Calculated properties

We ran r2SCAN meta-GGA on LaPdGa2 (Cmmm) and found that its density of states at the Fermi energy is 0.53 per eV per atom.

We ran r2SCAN meta-GGA on Ti3Fe2Ga3 (P-62m) and found that its density of states at the Fermi energy is 0.60 per eV per atom.

We ran r2SCAN meta-GGA on LaCoIn5 (P4/mmm) and found that its density of states at the Fermi energy is 0.44 per eV per atom.

We ran r2SCAN meta-GGA on orthorhombic AlAu$_{5}$Pd$_{6}$ (Immm) and found that its density of states at the Fermi energy is 0.27 per eV per atom.